1. Ni4Pt3Mn in P4/mmm, +0.5% biaxial strain in the (001) plane: PBEsol (remark: not the ground state) near-Fermi-level density of states (DOS, window half-width ≈ 0.2 eV) 1.461 states/eV per atom, spin polarization around the Fermi energy -18.87 %, maximum site-projected spin moment 3.300 μ_B, E_MAE (easy axis > 0) 0.304 meV/atom, uniaxial magnetocrystalline anisotropy constant Ku (positive for easy axis) 3.878 MJ/m³, M_orb for the most magnetic atomic species 0.005 μ_B
2. BaSrRhGe in R3m: r2SCAN unit-cell edge length a 4.340 angstrom, unit cell dimension c 25.90 angstrom, volumetric mass density 4.723 g/cm^3, avg. NN distance rNN 2.884 angstrom